Calculated properties

Within HSE06 on r²SCAN geometries, an O atom (bonded to 1 In, 1 Ga and 1 Zn; 3.12 Å from the defect) at an O vacancy (charge 0; the missing O was bonded to 3 In; nearest metals In at 1.9 Å, In at 2.0 Å, In at 2.1 Å, Zn at 2.9 Å and Ga at 3.4 Å) in amorphous InGaZnO4 (cooled at 3 K/ps) (remark: such values missed their lab check; a learned potential made the glass) is found to have an oxygen-17 quadrupolar coupling C_Q of 4.80 MHz.